| Crystal | Space group | Case | Method | Remark | Result |
|---|---|---|---|---|---|
| HfAg2Au | I4/mmm | on the lattice of TiAg2Au | r²SCAN | doubtful: it relaxed to a cell whose proportions differ from the given one's by over 8%; without LO-TO splitting | top optical phonon 174 cm⁻¹ |
| Nb$_{4}$Ti$_{2}$C$_{3}$ | #164 | - | PET-OMAD-S (machine-learned potential) | - | energy of formation -0.61 eV per atom |
| AlCuTi | #129 | - | HISS | - | density of states within about 0.2 eV of the Fermi level 0.489 states/eV per atom |
| Ag$_{4}$PdYb | #216 | - | HSE06 | - | calculated band gap 0.00 eV |
| MgCs$_{2}$H$_{4}$ | #139 | uniaxial strain ∥ [100]: +1.6%, transverse dimensions constant | LDA | - | energy relative to the unstrained cell 0.485 meV/atom; uniaxial stress, positive in tension 0.682 GPa |
| BiAsSeTe2 | R-3m | - | r2SCAN+rVV10 | - | density 6.927 g/cm³; mean distance to the nearest neighbour 2.917 Å; lattice constant a 4.131 Å; lattice constant c 60.16 Å; mean distance from the As site to its 6 nearest neighbours 2.859 Å |
| Y$_{2}$Ge | #166 | - | r²SCAN | - | volume 30.6 Å³ per atom |
| AlPSSe3 | P1 | - | GGA-PBEsol | - | calculated smallest direct gap 1.573 eV |
| beta-PbO | Pbcm | -0.5% biaxial strain in the (100) plane | r2SCAN+rVV10 | - | longest distance from O to its first shell of neighbours 2.455 Å; strain normal to the (100) plane 0.284 % |
| ordered Al$_{0.5}$In$_{0.25}$Ga$_{0.25}$As$_{0.25}$Sb$_{0.75}$ | #38 | - | GGA-PBEsol | - | lowest optical phonon at the zone centre (negative if imaginary) 28.89 cm⁻¹ |
| Nb$_{2}$HfCN$_{2}$ | #107 | - | GGA-PBEsol | - | lowest optical phonon at the zone centre (negative if imaginary) 127.5 cm⁻¹ |
| BaPt4Cd | F-43m | - | SCAN+rVV10 | - | energy of formation -0.56 eV per atom |
| Sc$_{2}$S$_{2}$Te | #71 | (100) in-plane biaxial strain of +4.5% | HSE06 | - | calculated band gap 1.41 eV |
| SnSi3 | Cm | +3% biaxial strain in the (001) plane | GFN1-xTB (tight binding) | without LO-TO splitting | top optical phonon 456 cm⁻¹ |
| PdTa$_{4}$ | #139 | - | HSE06 | - | lowest optical phonon at the zone centre (negative if imaginary) 88.50 cm⁻¹ |
| ZnGe4O9 | C2 | - | GGA-PBEsol | - | lowest optical phonon at the zone centre (negative if imaginary) -78.44 cm⁻¹; mean electronic relative permittivity 3.989; long-wavelength refractive index (mean over directions) 1.997 |
| V$_{4}$MoSc | #216 | - | GGA-PBEsol | - | bulk modulus 170 GPa |
| ordered BiBr$_{2}$I$_{0.5}$Cl$_{0.5}$ | #8 | - | r2SCAN+rVV10 | doubtful | hole mass (harmonic mean over directions) 2.091 m_e |
| TiLa$_{2}$MgO$_{6}$ | #148 | - | HSE06 | - | calculated smallest direct gap 5.047 eV |
| MoNbCN | #160 | in the NbZrCN lattice | LDA | - | density of states within about 0.2 eV of the Fermi level 0.416 states/eV per atom; mean Fermi velocity 4.894 10⁵ m/s |
| Co$_{4}$MgTe$_{2}$Se$_{3}$ | #1 | - | HSE06 | - | net moment 0.60 μB per atom |
| Na2ScInI4Br2 | P-1 | - | GGA-PBEsol | - | shear modulus (Hill average) 6.14 GPa; Young's modulus (Hill average) 16.26 GPa; Poisson's ratio (Hill average) 0.325; longitudinal speed of sound in a polycrystal 2.421 km/s; transverse speed of sound in a polycrystal 1.234 km/s |
| HfNa$_{2}$Rb$_{2}$Te$_{4}$ | #21 | - | GGA-PBEsol | - | energy of formation -0.89 eV per atom |
| BeZn4S4Te | R3m | - | GGA-PBEsol | without LO-TO splitting | top optical phonon 586 cm⁻¹ |